Calculated properties

Compound, Space group, System, Functional, Remark, Result
NiV₃S₆, "P1̄, No. 2", -, r2SCAN, has imaginary modes; without LO-TO splitting, highest Γ-point phonon frequency 369 cm⁻¹
In2GaAs3, I-4m2, holes, HSE06 + SOC, -, maximum power factor per unit relaxation time (PF/τ) for Seebeck magnitudes ≥ 100 μV/K at 300 K 5.5 ×10¹⁰ W/(m K² s); maximum power factor per unit relaxation time (PF/τ) for Seebeck magnitudes ≥ 100 μV/K at 600 K 22 ×10¹⁰ W/(m K² s)
Ba(NH3)2(BH4)2, Pnc2, -, r2SCAN+rVV10 and r2SCAN, -, frequency of the strongest IR mode 2389 cm⁻¹; IR intensity of the most intense mode 416 km/mol; sum of infrared (IR) band intensities 5089 km/mol; highest polar longitudinal optical phonon frequency 3544 cm⁻¹
MnPd₃O₆, "Cmmm, No. 65", -, PBEsol+U, without LO-TO splitting, highest Γ-point phonon frequency 701 cm⁻¹
Hg2CdTe2Se, Cmc21, -, r2SCAN+rVV10, -, cell volume per atom 33 Å³ per atom
Sr3CaSe4, Cmmm, electrons, HSE06 + SOC, -, thermoelectric power at 900 K and a carrier density of 1e+18 cm⁻³ -631 μV/K; thermoelectric power at 900 K and a carrier density of 1e+19 cm⁻³ -433 μV/K; thermoelectric power at 900 K and a carrier density of 1e+20 cm⁻³ -240 μV/K; thermoelectric power at 900 K and a carrier density of 1e+21 cm⁻³ -86 μV/K
Ba3As2P, P-62m, -, HSE06 + SOC, -, undoped Seebeck coefficient at 600 K -642 μV/K; undoped Seebeck coefficient at 900 K -506 μV/K
Sr2Ge, Fm-3m, at 600 K, r2SCAN, -, frequency at 50% cumulative lattice thermal conductivity 52 cm⁻¹; frequency at 90% cumulative lattice thermal conductivity 99 cm⁻¹
YScS3, Pnma, at 300 K, r2SCAN, -, median free path ℓ of the phonons that carry heat 10 nm; thermal-conductivity-weighted median phonon group velocity 2.4 km s⁻¹; median relaxation time of heat-carrying phonons 4.3 ps
calcium phosphide, "C2/m, No. 12", p-type carriers, r2SCAN + SOC, -, thermoelectric power at 600 K and a carrier density of 1e+18 cm⁻³ 698 μV/K; thermoelectric power at 600 K and a carrier density of 1e+19 cm⁻³ 500 μV/K; thermoelectric power at 600 K and a carrier density of 1e+20 cm⁻³ 303 μV/K; thermoelectric power at 600 K and a carrier density of 1e+21 cm⁻³ 121 μV/K
La₂Mo₂O₇, "Pnnm, No. 58", -, HSE06, -, electronic contribution to the dielectric constant 5.99; refraction index 2.45; birefringence δ 0.360; R (below Eg) 0.176; clamped-ion polarisability 22.0 Å³ per formula unit
YTaO4, P21/c, holes, r2SCAN + SOC, -, thermoelectric power at 600 K and a carrier density of 1e+18 cm⁻³ 733 μV/K; thermoelectric power at 600 K and a carrier density of 1e+19 cm⁻³ 535 μV/K; thermoelectric power at 600 K and a carrier density of 1e+20 cm⁻³ 338 μV/K; thermoelectric power at 600 K and a carrier density of 1e+21 cm⁻³ 148 μV/K
NiTeO3, Pnma, -, HSE06, -, electronic contribution to the dielectric constant 5.04; refraction index 2.24; birefringence δ 0.156; R (below Eg) 0.147; clamped-ion polarisability 8.04 Å³ per formula unit
yttrium scandate, "P6₃cm, No. 185", n-type conduction, HSE06 + SOC, -, thermoelectric power at 900 K and a carrier density of 1e+18 cm⁻³ -732 μV/K; thermoelectric power at 900 K and a carrier density of 1e+19 cm⁻³ -534 μV/K; thermoelectric power at 900 K and a carrier density of 1e+20 cm⁻³ -335 μV/K; thermoelectric power at 900 K and a carrier density of 1e+21 cm⁻³ -140 μV/K
ordered Bi₂Te₁.₅Se₁.₅, "Cm, No. 8", -, r2SCAN + SOC, "The undoped crystal's own electrons and holes change the coefficient by 10 μV/K or more up to 10¹⁸ per cm³ at 300 K, up to 10¹⁹ at 600 K and up to 10²⁰ at 900 K, and the second set's often at heavier doping and lower temperature too. Those values, of which some even have their sign reversed, hang on the gap, and on giving electrons and holes the same relaxation time. r2SCAN usually makes a gap too narrow. HSE06 gives these bands a gap of 0.21 eV", undoped Seebeck coefficient α at 300 K (scattering rate ∝ DOS) -267 μV/K; undoped Seebeck coefficient α at 600 K (scattering rate ∝ DOS) -176 μV/K; undoped Seebeck coefficient α at 900 K (scattering rate ∝ DOS) -139 μV/K
LaHf₂Ir₂, "I4/mmm, No. 139", -, r2SCAN, -, ρa(300 K) 36 uOhm cm; resistivity parallel to c at 300 K 59 uOhm cm
ordered Cd₀.₅Zn₀.₅O, "Pmn2₁, No. 31", -, r2SCAN + SOC, "The undoped crystal's own electrons and holes change the coefficient by 10 μV/K or more up to 10¹⁹ per cm³ at 600 K and up to 10²⁰ at 900 K, and the second set's often at heavier doping and lower temperature too. Those values, of which some even have their sign reversed, hang on the gap, and on giving electrons and holes the same relaxation time. r2SCAN usually makes a gap too narrow. HSE06 gives these bands a gap of 1.47 eV", undoped Seebeck coefficient α at 300 K (scattering rate ∝ DOS) -556 μV/K; undoped Seebeck coefficient α at 600 K (scattering rate ∝ DOS) -245 μV/K; undoped Seebeck coefficient α at 900 K (scattering rate ∝ DOS) -153 μV/K
AgPdF₆, "P1̄, No. 2", -, r2SCAN, -, shortest Pd–F bond length 1.89 Å; shortest Ag–F bond length 2.08 Å
La₃MgAlS₇, "P6₃, No. 173", -, r2SCAN, signs depend on the cell's orientation, electro-optic tensor element r13 -1.90 pm/V; electro-optic tensor element r33 1.26 pm/V; electro-optic tensor element r51 -0.20 pm/V; electro-optic tensor element r41 -0.08 pm/V
Sr₄OI₆, "P6₃mc, No. 186", absolute temperature 300 K, r2SCAN+rVV10, -, lattice contribution to the thermal conductivity 0.60 W m⁻¹ K⁻¹; lattice thermal conductivity κ_pure of isotopically pure material 0.60 W m⁻¹ K⁻¹; lattice thermal conductivity at a grain size of 100 nm 0.50 W m⁻¹ K⁻¹; thermal diffusivity of the lattice 0.52 mm²/s; constant-volume heat capacity 1.15 MJ/(m³ K); mode-heat-capacity-weighted average anharmonic linewidth as a percentage of frequency 3.4
HgCd₂S₃, "Cc, No. 9", -, r2SCAN and r2SCAN+rVV10, -, electronic contribution to the dielectric constant 6.55; ionic dielectric constant ε_ion 5.53; refraction index 2.56; birefringence δ 0.011; R (below Eg) 0.192; clamped-ion polarisability 23.4 Å³ per formula unit
Mg5ZnN4, Pmmn, -, r2SCAN + SOC, -, undoped Seebeck coefficient at 900 K -557 μV/K
MnGa₄, "Im3̄m, No. 229", -, r2SCAN, -, vibrational Helmholtz free energy at 50 K 31 meV atom⁻¹; vibrational Helmholtz free energy at 100 K 27 meV atom⁻¹; vibrational Helmholtz free energy at 200 K 8 meV atom⁻¹; vibrational Helmholtz free energy at 298 K -22 meV atom⁻¹; vibrational Helmholtz free energy at 600 K -158 meV atom⁻¹; vibrational Helmholtz free energy at 1000 K -397 meV atom⁻¹
MgSe2O5, Pbcn, -, r2SCAN, -, rms vibrational amplitude of O in the a direction at 298 K 0.106 Å; r.m.s. amplitude of vibration of oxygen parallel to the b axis at 298 K 0.095 Å; rms thermal displacement of O atoms parallel to c at 298 K 0.116 Å
double perovskite Ca₂AlTaO₆, -, n-type conduction, HSE06 + SOC, -, thermoelectric power at 900 K and a carrier density of 1e+18 cm⁻³ -764 μV/K; thermoelectric power at 900 K and a carrier density of 1e+19 cm⁻³ -565 μV/K; thermoelectric power at 900 K and a carrier density of 1e+20 cm⁻³ -369 μV/K; thermoelectric power at 900 K and a carrier density of 1e+21 cm⁻³ -185 μV/K
liberite (lithium beryllium silicate), -, n-type conduction, r2SCAN + SOC, -, thermoelectric power at 600 K and a carrier density of 1e+18 cm⁻³ -510 μV/K; thermoelectric power at 600 K and a carrier density of 1e+19 cm⁻³ -314 μV/K; thermoelectric power at 600 K and a carrier density of 1e+20 cm⁻³ -137 μV/K
zirconium fluoride, "P2₁/c, No. 14", absolute temperature 300 K, r2SCAN, -, cubic anharmonic force as a percentage of the harmonic force at classical thermal displacements 15; percent of heat-carrying phonon scattering due to four-phonon processes 6; Wigner coherence term as a percentage of total κL 13
Ho₂CF₂, "P3̄m1, No. 164", -, r2SCAN, -, Fröhlich α (electrons) 1.50; polaronic binding energy of a conduction electron 91 meV; electron polaron mass 0.72 m₀; average LO phonon energy 60 meV
ordered Hf₀.₅Ti₀.₅S₃, "Pm, No. 6", -, r2SCAN and r2SCAN+rVV10, -, highest polar longitudinal optical phonon frequency 575 cm⁻¹
BiScTeO6, P-31c, holes, HSE06 + SOC, -, maximum power factor per unit relaxation time (PF/τ) for Seebeck magnitudes ≥ 100 μV/K at 300 K 3.1 ×10¹⁰ W/(m K² s); maximum power factor per unit relaxation time (PF/τ) for Seebeck magnitudes ≥ 100 μV/K at 600 K 24 ×10¹⁰ W/(m K² s)
RhSb2, P21/c, -, r2SCAN, -, vibrational Helmholtz free energy at 50 K 28 meV atom⁻¹; vibrational Helmholtz free energy at 100 K 24 meV atom⁻¹; vibrational Helmholtz free energy at 200 K 5 meV atom⁻¹; vibrational Helmholtz free energy at 298 K -26 meV atom⁻¹; vibrational Helmholtz free energy at 600 K -164 meV atom⁻¹; vibrational Helmholtz free energy at 1000 K -406 meV atom⁻¹
terbium disulfide, "P2₁/c, No. 14", absolute temperature 300 K, r2SCAN, -, phonon thermal conductivity along the a axis 2.8 W m⁻¹ K⁻¹; κL along b 3.0 W m⁻¹ K⁻¹; phonon thermal conductivity parallel to c 2.9 W m⁻¹ K⁻¹